Task: estimate the r2SCAN+rVV10 result for Ba3Zn2NiO6 [C2, #5].
Answer: magnetic moment 0.17 μB per atom

Q: What does r²SCAN give for defect wurtzite HC2N3?
A: The average volume per atom is 5.8 Å³ per atom.

Task: estimate the HSE result for ordered Cd0.6Hg0.4Te [Imm2, #44].
Answer: heat of formation -0.47 eV per atom

Task: estimate the GGA-PBEsol result for the (0001) Ag2ZrCl6 surface [R-3, #148] (5.8 Å slab).
Answer: E_vac − E_CBM 4.61 eV

Q: What does PBEsol+SOC give for ErFe2Si2 [I4/mmm, #139]?
A: The density of states within about 0.2 eV of the Fermi energy is 2.058 states/eV per atom, the largest on-site spin moment is 2.443 Bohr magnetons and the largest single-atom μ_orb (magnitude) is 3.284 Bohr magnetons.

Q: What does GGA-PBEsol give for the (100) ScCoFeGe2 surface [I-4m2, #119] (7.7 Å slab) (remark: doubtful)?
A: The magnetic moment is 0.12 μB per atom.

Q: What does HSE give for the (100) facet of gallium antimonide (GaSb) [I-4m2, #119] (13.6 Å slab)?
A: The vacuum work function is 4.32 eV.
Experiment gives GaSb (F-43m) a work function of 4 eV (single crystal, (100) face, p-type).

Task: estimate the r2SCAN+D3(BJ)-ATM result for the neutral N self-interstitial (N_{i}) in Zr2N2O [I4/mmm, #139] (periodic cell with 25 atoms).
Answer: total magnetization of the cell 1 Bohr magnetons and largest on-site spin moment 0.358 Bohr magnetons

Q: What does HSE give for the (101) surface of Nb2Cu [I4/mcm] (5.7 Å film)?
A: The theoretical energy gap is 0.00 eV.

Q: What does HSE12s give for FePd2Ni5 [I4/mmm] (remark: doubtful: the cells may be in different spin or electronic states, so their differences needn't come from the stated change)?
A: The magnetic moment is 1.01 μB per atom.

Q: What does GGA-PBEsol give for substitutional Pt on the Cu site (Pt_{Cu}) in B2 PdCu [Pm-3m, #221] (1/16 substitution)?
A: The substitution energy is 0.49 eV.

Task: estimate the HSE result for Ag4Sn [I4/m, #87].
Answer: bulk modulus B_0 82 GPa